At the PBE level, cesium strontium chloride [No. 1] (remark: doubtful) shows a hole mass (harmonic mean over directions) of 2.250 m_e.

At the GLLB-SC level, scheelite-type silver perrhenate (+3.6% (100) biaxial strain) shows a calculated band gap of 3.9 eV.

According to PET-OMat-S (machine-learned potential), orthorhombic magnesium silicon nitride [No. 33] (+2.4% (010) biaxial strain) has a volume of 11 Å³ per atom.

According to MACE-MPA-0 (machine-learned potential), PtNi3Ge4 [Pm] has a volume of 15 Å³ per atom.

At the LDA level, Ba2N [R-3m] (remark: doubtful: it includes the strain energy of another functional's geometry) shows a formation energy of -0.7 eV per atom.

According to PET-OMat-S (machine-learned potential), HfZrV₂Si₄ [No. 6] has a lowest optical phonon at the zone centre (negative if imaginary) of 135.3 cm⁻¹.

According to r2SCAN+D3(BJ), In₂Ga₆Se₅S₃ [No. 156] (+1.6% [11-20] uniaxial strain) has a mean electron effective mass of 0.16 electron masses.

At the PBE level, Pb₃Zr₂TiO₉ [No. 6] (remark: doubtful) shows a mean electron effective mass of 0.56 electron masses.

According to PBEsol, InGaP₂ [No. 186] (at a pressure of 2 GPa) has a lattice constant a of 3.854 Å, a lattice constant c of 12.78 Å, a density of 4.978 g/cm³, a mean distance to the nearest neighbour of 2.382 Å and a mean distance from the P site to its first shell of neighbours of 2.432 Å.

At the LDA level, CuPt-ordered GaAlAs₂ shows a lowest optical phonon at the zone centre (negative if imaginary) of 64.03 cm⁻¹.

According to MACE-MPA-0 (machine-learned potential), BiTaSe₄ [No. 65] has a lowest optical phonon at the zone centre (negative if imaginary) of -59.82 cm⁻¹.

According to r2SCAN, Ga₄P₂AsSb [No. 38] (+1.5% [100] uniaxial strain) has a volume of 23 Å³ per atom.